DFT results

cobalt solute at the Σ3[1-10](111) symmetrical tilt grain boundary in body-centered cubic niobium, solute coverage of one atom per 0.76 nm²; RPBE (remark: the same calculation in r2SCAN missed its lab check; a lower structure of the clean boundary exists); min E_seg vs. substitutional solute in bulk Nb (E_seg < 0: segregation favored) -1.00 eV